DFT results

[WC] TiWIr₆ (space group P4/mmm, tetragonal): density of states within about 0.2 eV of the Fermi level = 0.375 states/eV per atom
[DFT-HSE06] NbHfTaC₃ (space group Imm2, orthorhombic): density of states within about 0.2 eV of the Fermi level = 0.240 states/eV per atom
[DFT-PBEsol] NaScRuH₆ (space group F4̄3m, cubic): electron effective mass = 0.75 m_e
[rVV10] Ba₂SCl₂ (space group P3̄m1, trigonal) (remark: doubtful): hole mass (harmonic mean over directions) = 3.240 m_e
[DFT-PBEsol] Sr₂CdO₃ (space group I4/mmm, tetragonal) (remark: doubtful): hole mass (harmonic mean over directions) = 1.231 m_e
[DFT-PBEsol] SrCoCu₂O₄ (space group P4/mmm, tetragonal): volume = 13 Å³/atom
[DFT-PBEsol] Ta₂V₃Cr (space group R3̄m, rhombohedral), fixed Zr₂V₃Cr cell (remark: without LO-TO splitting): highest zone-center phonon = 340 cm-1
[DFT-PBEsol] Rb₂NaRhH₆ (space group P3̄m1, trigonal): theoretical band gap = 3.0 eV